First-principles data

According to r²SCAN+rVV10, pseudomorphic Nb on Zr(0001) (2 monolayers) (remark: the slab's magnetism may be an artefact) has an E_vac − E_F of 4.07 eV, a closest film–substrate contact to Zr, first film layer of 2.88 Å, a magnitude of the topmost atomic layer's Hirshfeld magnetic moment per atom (spin only) of 0.80 μ_B and a d-band center of the top layer relative to the Fermi level of 0.93 eV.

At the r²SCAN+rVV10 level, a pseudomorphic Ti film on Pt(111) (1-monolayer film) (remark: the slab's magnetism may be an artefact) shows an E_vac − E_F of 4.39 eV, a closest film–substrate contact to Pt, first film layer of 2.67 Å, an average Bader charge of the first-layer atoms of 0.57 e, a magnitude of the topmost atomic layer's Hirshfeld magnetic moment per atom (spin only) of 1.27 μ_B and a d-band center of the top layer relative to the Fermi level of 1.17 eV.

At the rev-vdW-DF2 level, an adlayer of atomic F on Rh(111) (1.01 nm² cell) (remark: at best metastable in rev-vdW-DF2; may be far too high, as forms that rebuild the surface were set aside) shows a surface work function at 19.9 adsorbates/nm² of 8.54 eV and an average Bader charge per adsorbate at a coverage of 19.9 nm⁻² of -0.44 e.

At the r²SCAN+rVV10 level, I-covered Al(110) at a coverage of 13.3 I atoms/nm², starting from the clean surface (surface unit cell of 0.90 nm²) (remark: a rebuilt layer, which a real surface needn't reach; this method missed its lab check on level shifts) shows a φ of 3.95 eV and a Φ(modified) − Φ(unmodified) of -0.23 eV.

According to rev-vdW-DF2, chlorine adatom layer on the CoAl(110) surface exposing both aluminum and cobalt (0.91 nm² surface supercell) has a surface work function at 1.1 adsorbates/nm² of 4.96 eV, an average Bader charge per adsorbate at a coverage of 1.1 nm⁻² of -0.66 e, a surface work function at 3.3 adsorbates/nm² of 4.90 eV, an average Bader charge per adsorbate at a coverage of 3.3 nm⁻² of -0.65 e, a surface work function at 4.4 adsorbates/nm² of 4.84 eV and an average Bader charge per adsorbate at a coverage of 4.4 nm⁻² of -0.65 e.

At the rev-vdW-DF2 level, an adlayer of NH2 on Cu(111) (0.9 nm² cell) (remark: lies above a mixture of thinner and denser layers in rev-vdW-DF2) shows a surface work function at 10.0 adsorbates/nm² of 3.55 eV and an average Bader charge per adsorbate at a coverage of 10.0 nm⁻² of -0.45 e.

According to rev-vdW-DF2//r²SCAN+rVV10, the initially clean (100) surface of TiN after 11.2 N per nm² have each been replaced by 2 O (surface unit cell of 0.71 nm²) (remark: a rebuilt layer, which a real surface needn't reach) has a φ of 3.98 eV and a Φ(modified) − Φ(unmodified) of 0.80 eV.

According to r²SCAN+rVV10, pseudomorphic V on Ir(110) (3 monolayers) has an E_vac − E_F of 3.96 eV, a closest film–substrate contact to Ir, first film layer of 2.52 Å, an average Bader charge of the first-layer atoms of 0.79 e, a magnitude of the topmost atomic layer's Hirshfeld magnetic moment per atom (spin only) of 1.85 μ_B and a d-band center of the top layer relative to the Fermi level of 0.80 eV.

At the RPBE//r²SCAN+rVV10 level, Mo(110), with half a layer of O in threefold hollows (2×1), after adsorbing 10.7 F per nm² (1.12 nm² cell) (remark: a rebuilt layer, which a real surface needn't reach; r2SCAN+rVV10 missed its lab check on level shifts) shows a φ of 5.77 eV and a Φ(modified) − Φ(unmodified) of 0.88 eV.

According to r2SCAN meta-GGA, a free-standing 1.17 nm thick (010) film of NiSi (Pnma) (7 atomic layers, with 3.5 F atoms/nm² adsorbed in an ordered layer on the top face) (remark: this method missed its lab check on elements' work functions) has a (Φ_top + Φ_bottom)/2 of 5.09 eV.

According to r²SCAN+rVV10, an inhibitor layer of acetone (bound by acetone → C3H5O* + ½ H2) on bare Ru(0001) slab (in-plane cell area 1.57 nm², areal density of 0.6 molecules/nm²) has an E_vac − E_F of 4.71 eV.

At the rev-vdW-DF2 level, an adlayer of Cp on Si-terminated PtSi(011) (axes b < a < c) (1.58 nm² surface supercell) shows a surface work function at 5.1 adsorbates/nm² of 4.23 eV and an average Bader charge per adsorbate at a coverage of 5.1 nm⁻² of -0.61 e.